Simulation summary

Ga4Al4P5As3 (space group #25) / r²SCAN / mh* (harmonic average over directions) 0.269 mₑ / 50th-percentile optical transition energy 4.850 eV
Cu2CdSiSe4 (space group #121) / optB86b-vdW+U / mh* (harmonic average over directions) 0.217 mₑ
Pb4MgS2Se3 (space group #166) / r²SCAN / mh* (harmonic average over directions) 0.169 mₑ
HgI2 (space group Cmc21) / r²SCAN+rVV10 (remark: doubtful) / mh* (harmonic average over directions) 0.888 mₑ [experiment: HgI2 (phase not stated): hole mass 1.55 m_e (along c, polaron mass, at 5 K or lower, cyclotron resonance)]
Cs3Rb2CuBiSb (space group #160) / HLE17 (remark: doubtful) / mh* (harmonic average over directions) 1.454 mₑ
AlB4N5 (space group #82) / TASK / mh* (harmonic average over directions) 0.559 mₑ
Cd5BeS3Te3 (space group #8) / r²SCAN / mh* (harmonic average over directions) 0.335 mₑ
SrPtI6 (space group #166) / optB88-vdW (remark: doubtful: the gap is so narrow that the bands may be inverted) / mh* (harmonic average over directions) 1.476 mₑ